When the (100) surface of rock-salt ScN in Fm-3m is calculated with r²SCAN+rVV10, the surface energy γ is 1.59 J m-2.
We ran DFT (r2SCAN) on interstitial He in NaTa7Sn2C6 in P-3m1 and found that its binding energy Eb of one inserted He atom is -1.17 eV, its relaxation volume of one He interstitial is 5.1 Å3 and its He-induced change in net cell magnetic moment (one atom added) is 0.00 μ_B.
When the (211) surface of PdCd15Ge8Si8P32 in I-4 is calculated with DFT (r2SCAN) (remark: may be polar), the surface energy γ is 0.85 J m-2.
When Co2Sb3As in P-1 is calculated with DFT (r2SCAN), the ρ_calc is 8.20 g/cm3, the formation energy with respect to competing phases is 40 meV per atom, the cohesive energy of the solid is 3.46 eV per atom and the DOS at the Fermi level is 0.05 per eV per atom.